{"formula": "amorphous SiBCN (hydrogen content 8 at.%, cell composition Si28B24N54C8H10)", "case": "reaction Si-N + H2 → Si-H + H-N of one molecule with one Si-N bond, one representative bond of length 1.77 Å between the attacked Si (bound to 4 N) and the departing N (bound to 1 B and 2 Si, at 110° and 130° to the bond)", "xc": "r2SCAN on r2SCAN+rVV10 geometries", "remark": "the same calculation in r2SCAN+rVV10 missed its lab check on reaction energies; the glass is a bond-switching model; other bonds change too; this glass's gap and easiest reactions may be those of defects; the attacked bond doesn't fully break", "overall reaction energy from the free gas molecule and guest-free glass to the product (negative if downhill) [eV]": 1.14}
{"formula": "α-quartz SiO2", "case": "substitutional carbon on the oxygen site, total magnetic moment 1 μB for q = +1 and 2 μB for q = 0, metastable configuration at q = +1", "xc": "HISS", "remark": "one charge is never the lowest (negative U); such values missed their lab check", "PL FWHM (0 K, electron capture, initial charge +1) [eV]": 0.69}